1. monoclinic Ag1 Pd1 [No. 12]: DFT (r2SCAN) mean Bader basin volume V_Bader of Pd 16.3 Å³, mean Bader basin volume V_Bader of Ag 15.7 Å³
2. orthorhombic Cr6 V5 W1 [No. 65]: DFT (r2SCAN) mean Bader basin volume V_Bader of V 11.3 Å³, mean Bader basin volume V_Bader of W 18.5 Å³, mean Bader basin volume V_Bader of Cr 13.3 Å³
3. orthorhombic H4 Li2 Zn1 [No. 62]: DFT (r2SCAN) mean Bader basin volume V_Bader of Li 3.7 Å³, mean Bader basin volume V_Bader of Zn 14.9 Å³, mean Bader basin volume V_Bader of H 11.1 Å³
4. tetragonal Cl4 Eu1 Rb2 [No. 139]: r²SCAN+rVV10 mean Bader basin volume V_Bader of Rb 31.3 Å³, mean Bader basin volume V_Bader of Eu 19.0 Å³, mean Bader basin volume V_Bader of Cl 38.1 Å³